{"compound": "Be₂GaAlAs₂Te₂", "space_group": "Pm", "method": "r2SCAN+rVV10", "cell volume per atom [Å^3/atom]": 22.5}
{"compound": "Mn2TaAl", "space_group": "Fm-3m", "system": "elements: metals", "method": "r²SCAN", "lowest energy change on exchanging the positions of two dissimilar atoms [eV]": 0.53}
{"compound": "CsNi₁₀Sn₂Te₄", "space_group": "P4/mmm", "method": "r2SCAN+rVV10", "cell volume per atom [Å^3/atom]": 20.4}
{"compound": "Sn2SbTe", "space_group": "P4/nmm", "method": "r2SCAN+rVV10", "ΔE_f [eV/atom]": -0.13}